First-principles data

At the MS1 level, Fe3Ni (P2/m) (+2% uniaxial strain along [100]) shows a N(E) within ~0.2 eV of EF of 0.652 states/eV per atom, an average Fermi velocity of 3.926 10⁵ m/s, a degree of spin polarisation around EF of -52.12 % and a highest spin magnetic moment among all atomic sites of 2.649 Bohr magnetons.
At the r²SCAN level, Al6Si5 (R-3c) shows a ρ_calc of 2.376 g/cm^3, a mean nearest-neighbour (NN) spacing of 2.463 angstrom, a unit-cell edge length a of 11.29 angstrom, a c of 11.48 angstrom and an average Si-site bond length (first coordination sphere) of 2.526 angstrom.
According to GGA-PBEsol, monoclinic NbTa3O10 (No. 8) (under biaxial strain of +1.6% in the (001) plane, other dimensions fixed) has an elastic strain energy of 11.93 meV atom⁻¹ and an avg. in-plane stress (+ = tension) of 8.705 GPa.
According to rev-vdW-DF2, La2S2Te (R3m) has an arithmetic mean of the Voigt and Reuss shear moduli of 11.36 GPa, a modulus of elasticity (Hill average) of 30.30 GPa, an elastic stiffness constant C11 of 70.72 GPa, an elastic stiffness constant C12 of 26.29 GPa and an elastic stiffness constant C13 of 22.72 GPa.
According to vdW-DF2, trigonal Ga3BN2P2 (No. 156) has a formation energy from the elements of -0.17 eV per atom.
At the LDA level, tetragonal Co4SrBaP8 (No. 123) (+3% (001) biaxial strain) (remark: doubtful) shows an elastic strain energy of 20.39 meV atom⁻¹.
According to BEEF-vdW, monoclinic PtZrSSe3 (No. 6) has a volume of 24.9 Å3/atom.
At the HSE06+D3(BJ) level, 2H-VTe2 (P63/mmc) shows a highest spin magnetic moment among all atomic sites of 1.326 Bohr magnetons.
At the r²SCAN level, tetragonal NiScNS (No. 123) (remark: doubtful: a missing or small moment may come from starting with too little spin, or none) shows a formation energy from the elements of -1.01 eV per atom.
At the LDA level, monoclinic SnGe4Te5 (No. 8) (+2% strain along [100], no Poisson relaxation) shows a calculated band gap Eg of 0.39 eV.
At the r²SCAN level, Cd3HgZnS5 (R3m) shows a directional harmonic mean hole mass ⟨1/mh*⟩⁻¹ of 0.351 m_0.
According to r²SCAN, rhombohedral GdNaSe2 (No. 166) has a highest spin magnetic moment among all atomic sites of 6.773 Bohr magnetons.
At the r2SCAN+SOC level, L12 PtFe3 (No. 221) (remark: doubtful: the cells may differ in a second way, such as a distortion that only some of them made, so their differences needn't come from the stated change) shows a N(E) within ~0.2 eV of EF of 0.966 states/eV per atom.
According to GGA-PBEsol, cubic InCaBr6 (No. 225) has a N(E) within ~0.2 eV of EF of 1.019 states/eV per atom, an arithmetic mean of the Voigt and Reuss shear moduli of 6.16 GPa, a modulus of elasticity (Hill average) of 16.93 GPa, an elastic stiffness constant C11 of 56.85 GPa, an elastic stiffness constant C12 of 5.53 GPa and an elastic stiffness constant C44 of 0.92 GPa.
At the HSE06+D3(BJ) level, monoclinic V2CdS6 (No. 12) shows a calculated band gap Eg of 0.00 eV.
According to HLE17, triclinic C10H8BCl2N2 (No. 2) (at 2 GPa) has a calculated minimum vertical band gap of 0.228 eV.
At the rVV10 level, trigonal ReMoNb2Se8 (No. 156) (-1% (0001) biaxial strain) shows a N(E) within ~0.4 eV of EF of 0.582 states/eV per atom, an elastic strain energy of 2.670 meV atom⁻¹ and an avg. in-plane stress (+ = tension) of -1.768 GPa.
At the MACE-MPA-0 (machine-learned potential) level, monoclinic CrTi2HfC4 (No. 12) shows a volume of 10.3 Å3/atom.
According to r²SCAN, rhombohedral NiCo2Fe5 (No. 160) (under biaxial strain of +3.6% in the (0001) plane, other dimensions fixed) has a N(E) within ~0.2 eV of EF of 0.668 states/eV per atom, a degree of spin polarisation around EF of -56.75 %, a highest spin magnetic moment among all atomic sites of 3.091 Bohr magnetons, an elastic strain energy of 38.61 meV atom⁻¹ and an avg. in-plane stress (+ = tension) of 13.88 GPa.
At the GGA-PBEsol level, monoclinic Ni5Si (No. 12) shows a N(E) within ~0.2 eV of EF of 1.281 states/eV per atom, a degree of spin polarisation around EF of -10.68 % and a highest spin magnetic moment among all atomic sites of 0.086 Bohr magnetons.
According to r2SCAN+rVV10, monoclinic Al3InSTe5 (No. 8) (fixed InSb3STe5 cell) has a polycrystalline Poisson's ratio ν (Hill average) of 0.209.
According to LDA, Pt2Sn2MoWS12 (C2) has a calculated minimum vertical band gap of 0.372 eV.
According to GGA-PBEsol, cubic IrCuCs2Cl6 (No. 225) has a formation energy from the elements of -1.13 eV per atom.
According to HSE06+D3, rhombohedral C6H12N3OP (No. 160) (at 8 GPa) has an electron band mass of 0.88 m_0.